First-principles data

DFT-HSE06 predicts that chalcopyrite magnesium silicon diphosphide has a calculated E_g^dir of 1.99 eV, a crystallographic density D_x of 2.28 g/cc and a ΔE vs. competing phases of -68 meV atom⁻¹. Experiment gives it a band gap of 2.03 eV (chalcopyrite, 298 K, pseudodirect, E perpendicular to c, photoconductivity) and a density of 2.296 g/cm³ (chalcopyrite, X-ray).